Simulation summary

Fe8Ge2B3 (Pmmn); DFT (r2SCAN); net magnetic moment μ 1.36 μB per atom
Al3CuMn2 (P4/mmm); DFT (r2SCAN); net magnetic moment μ 0.00 μB per atom
Cl5CoGd4 (C2/m); r²SCAN+rVV10; net magnetic moment μ 0.00 μB per atom
CePdTl (P-62m); DFT (r2SCAN); net magnetic moment μ 0.00 μB per atom
CaNpO6Tc (P-31c); DFT (r2SCAN); net magnetic moment μ 0.44 μB per atom
Sr2ZnNbO6 (C2/m); DFT (r2SCAN); net magnetic moment μ 0.10 μB per atom
K2PuTe4Ti (P2/m); r²SCAN+rVV10; net magnetic moment μ 0.75 μB per atom
Mn2AlC (R3m); DFT (r2SCAN); net magnetic moment μ 0.00 μB per atom
Br6LiReTl (P-31c); r²SCAN+rVV10; net magnetic moment μ 0.00 μB per atom
Ni4Pt5W (P4/mmm); DFT (r2SCAN); net magnetic moment μ 0.00 μB per atom
CuGe2Y2 (C2/m); DFT (r2SCAN); net magnetic moment μ 0.13 μB per atom
CuC6O4N8H4 (P-1); r²SCAN+rVV10; net magnetic moment μ 0.00 μB per atom
HfCo4Ni (F-43m); DFT (r2SCAN); net magnetic moment μ 1.10 μB per atom
FeNi3Pt (P-1); DFT (r2SCAN); net magnetic moment μ 1.13 μB per atom
tetragonal perovskite potassium trifluoromanganate (I4/mcm); r²SCAN+U; net magnetic moment μ 0.00 μB per atom
Br6CsPuRb (Cc); r²SCAN+U; net magnetic moment μ 0.44 μB per atom
LaZrFe10 (Pmmm); DFT (r2SCAN); net magnetic moment μ 1.97 μB per atom
CaF8MnZn2 (I-4); r²SCAN+U; net magnetic moment μ 0.42 μB per atom
MnS6Sb2Tl3 (P-1); DFT (r2SCAN); net magnetic moment μ 0.00 μB per atom
CrO4Rh (Cmmm); r²SCAN+U; net magnetic moment μ 0.18 μB per atom
GaNi6Y12 (Im-3); DFT (r2SCAN); net magnetic moment μ 0.09 μB per atom
Br9Cd2Cs3Pu (P-3m1); r²SCAN+U; net magnetic moment μ 0.00 μB per atom
C12H10Eu2O16 (P-1); r²SCAN+rVV10; net magnetic moment μ 0.15 μB per atom
Sc2CrH6 (Fm-3m); DFT (r2SCAN); net magnetic moment μ 0.00 μB per atom
CuHO5SrV (P212121); DFT (r2SCAN); net magnetic moment μ 0.00 μB per atom
KCu2(SO4)2(OH)·H2O (Cm); DFT (r2SCAN); net magnetic moment μ 0.00 μB per atom
FeNiGa2 (P4/mmm); DFT (r2SCAN); net magnetic moment μ 0.00 μB per atom
Br6CsLiNp (P-31c); r²SCAN+U; net magnetic moment μ 0.33 μB per atom
PtSe4V (Cm); r²SCAN+rVV10; net magnetic moment μ 0.17 μB per atom
BaGeIrMg2 (P4/mmm); DFT (r2SCAN); net magnetic moment μ 0.10 μB per atom
Fe2S3Ta (P21/m); r²SCAN+rVV10; net magnetic moment μ 0.83 μB per atom
Ce2Si6Th (P6/mmm); DFT (r2SCAN); net magnetic moment μ 0.00 μB per atom